First-principles data

At the r2SCAN+U level, CaFeTaO5 in C2/c (remark: elastically unstable) shows an elastic constant (C11) of 116 GPa, an elastic constant (C12) of 76.7 GPa, an elastic constant (C13) of 53.2 GPa, an elastic constant (C22) of 237 GPa, an elastic constant (C23) of 84.0 GPa and an elastic constant (C33) of 222 GPa.
According to r2SCAN, potassium metaplumbate in P6<sub>3</sub>/mcm has an elastic constant (C11) of 141 GPa, an elastic constant (C12) of 56.9 GPa, an elastic constant (C13) of 27.9 GPa, an elastic constant (C33) of 120 GPa and an elastic constant (C44) of 21.1 GPa.
At the r2SCAN level, the strontium palladium hafnium oxide Sr<sub>2</sub>PdHfO<sub>6</sub> in P2<sub>1</sub>/c shows an elastic constant (C11) of 282 GPa, an elastic constant (C12) of 140 GPa, an elastic constant (C13) of 113 GPa, an elastic constant (C22) of 284 GPa, an elastic constant (C23) of 82.5 GPa and an elastic constant (C33) of 325 GPa.
According to r2SCAN+rVV10, C<sub>20</sub>H<sub>10</sub>La<sub>2</sub>O<sub>18</sub> in P-1 has an elastic constant (C44) of 21.4 GPa, an elastic constant (C55) of 21.3 GPa, an elastic constant (C66) of 36.0 GPa, an elastic constant (C14) of -5.1 GPa, an elastic constant (C15) of 12.7 GPa and an elastic constant (C16) of -1.7 GPa.
At the r2SCAN+rVV10 level, C22H26N4O4 in P-1 shows an elastic constant (C11) of 34.9 GPa, an elastic constant (C12) of 6.8 GPa, an elastic constant (C13) of 20.9 GPa, an elastic constant (C22) of 14.5 GPa, an elastic constant (C23) of 12.2 GPa and an elastic constant (C33) of 57.0 GPa.
At the r2SCAN level, Li<sub>5</sub>NCl<sub>2</sub> in R-3m shows an elastic constant (C11) of 89.2 GPa, an elastic constant (C12) of 24.6 GPa, an elastic constant (C13) of 15.4 GPa, an elastic constant (C33) of 75.7 GPa, an elastic constant (C44) of 25.8 GPa and an elastic constant (C14) of -0.9 GPa.
According to r2SCAN+rVV10, ordered CdTe<sub>0.2</sub>S<sub>0.8</sub> in R3m has an elastic constant (C11) of 84.0 GPa, an elastic constant (C12) of 46.3 GPa, an elastic constant (C13) of 41.2 GPa, an elastic constant (C33) of 89.2 GPa, an elastic constant (C44) of 12.3 GPa and an elastic constant (C14) of -6.7 GPa.
According to r2SCAN, the Ti-Ta-Nb-Mo compound Ti<sub>4</sub>Ta<sub>2</sub>Nb<sub>2</sub>Mo in P-1 has an elastic constant (C11) of 219 GPa, an elastic constant (C12) of 128 GPa, an elastic constant (C13) of 119 GPa, an elastic constant (C22) of 219 GPa, an elastic constant (C23) of 122 GPa and an elastic constant (C33) of 227 GPa.
At the r2SCAN level, the titanium vanadium carbide Ti<sub>2</sub>VC<sub>3</sub> in Immm shows an elastic constant (C44) of 201 GPa, an elastic constant (C55) of 224 GPa and an elastic constant (C66) of 201 GPa.
At the r2SCAN+rVV10 level, Pt2IrO6 in C2/m shows an elastic constant (C11) of 164 GPa, an elastic constant (C12) of 90.9 GPa, an elastic constant (C13) of 113 GPa, an elastic constant (C22) of 387 GPa, an elastic constant (C23) of 74.8 GPa and an elastic constant (C33) of 144 GPa.
According to r2SCAN+U, the lanthanum molybdenum oxide La<sub>2</sub>MoO<sub>5</sub> in I4/m has an elastic constant (C16) of -21.1 GPa.
At the r2SCAN level, the Y-Ni-Rh compound YNi<sub>4</sub>Rh in Cmmm shows an elastic constant (C11) of 253 GPa, an elastic constant (C12) of 129 GPa, an elastic constant (C13) of 102 GPa, an elastic constant (C22) of 255 GPa, an elastic constant (C23) of 108 GPa and an elastic constant (C33) of 310 GPa.
According to r2SCAN+rVV10, Zn2SnAs3 in Cc has an elastic constant (C11) of 101 GPa, an elastic constant (C12) of 48.7 GPa, an elastic constant (C13) of 45.9 GPa, an elastic constant (C22) of 97.7 GPa, an elastic constant (C23) of 47.0 GPa and an elastic constant (C33) of 103 GPa.
According to r2SCAN, Ti<sub>2</sub>IrPdCu<sub>2</sub>Al<sub>2</sub> in P-4m2 has an elastic constant (C11) of 286 GPa, an elastic constant (C12) of 83.3 GPa, an elastic constant (C13) of 162 GPa, an elastic constant (C33) of 202 GPa, an elastic constant (C44) of 92.9 GPa and an elastic constant (C66) of 20.0 GPa.
According to r2SCAN, the sodium bismuth magnesium oxide Na<sub>3</sub>BiMg<sub>2</sub>O<sub>6</sub> in C2/m has an elastic constant (C44) of 54.6 GPa, an elastic constant (C55) of 55.0 GPa, an elastic constant (C66) of 80.9 GPa, an elastic constant (C15) of 2.0 GPa, an elastic constant (C25) of -1.1 GPa and an elastic constant (C35) of 0.9 GPa.
At the r2SCAN level, the strontium bismuth indium oxide SrBiIn<sub>2</sub>O<sub>6</sub> in R3 shows an elastic constant (C11) of 226 GPa, an elastic constant (C12) of 124 GPa, an elastic constant (C13) of 81.1 GPa, an elastic constant (C33) of 155 GPa, an elastic constant (C44) of 48.8 GPa and an elastic constant (C14) of 4.0 GPa.
At the r2SCAN level, Sc<sub>6</sub>ON<sub>5</sub> in C2/m shows an elastic constant (C11) of 431 GPa, an elastic constant (C12) of 102 GPa, an elastic constant (C13) of 97.3 GPa, an elastic constant (C22) of 433 GPa, an elastic constant (C23) of 98.2 GPa and an elastic constant (C33) of 436 GPa.
According to r2SCAN, the Nd-Ga-Al compound NdGa<sub>2</sub>Al<sub>2</sub> in I4/mmm has an elastic constant (C11) of 117 GPa, an elastic constant (C12) of 72.5 GPa, an elastic constant (C13) of 54.7 GPa, an elastic constant (C33) of 140 GPa, an elastic constant (C44) of 24.7 GPa and an elastic constant (C66) of 51.3 GPa.
According to r2SCAN, Na<sub>6</sub>Zn(SO<sub>4</sub>)<sub>4</sub>·2H<sub>2</sub>O in P-1 has an elastic constant (C45) of 3.8 GPa, an elastic constant (C46) of 4.7 GPa and an elastic constant (C56) of 3.0 GPa.
According to r2SCAN, the hafnium carbide Hf<sub>6</sub>C<sub>5</sub> in C2/m has an elastic constant (C46) of 9.7 GPa.
According to r2SCAN+U, CaLaCoFeO<sub>6</sub> in Pc has an elastic constant (C46) of 0.8 GPa.
According to r2SCAN, the Pr-Rh-In compound PrRhIn in P-62m has an elastic constant (C11) of 130 GPa, an elastic constant (C12) of 74.9 GPa, an elastic constant (C13) of 81.9 GPa, an elastic constant (C33) of 125 GPa and an elastic constant (C44) of 44.5 GPa.
According to r2SCAN, K3Ta2AsS11 in Cc has an elastic constant (C11) of 42.2 GPa, an elastic constant (C12) of 9.5 GPa, an elastic constant (C13) of 16.6 GPa, an elastic constant (C22) of 24.5 GPa, an elastic constant (C23) of 9.4 GPa and an elastic constant (C33) of 27.4 GPa.
At the r2SCAN level, the Sr-Mg-Al compound SrMgAl<sub>2</sub> in Cmcm shows an elastic constant (C11) of 88.5 GPa, an elastic constant (C12) of 19.3 GPa, an elastic constant (C13) of 22.7 GPa, an elastic constant (C22) of 81.3 GPa, an elastic constant (C23) of 13.5 GPa and an elastic constant (C33) of 98.0 GPa.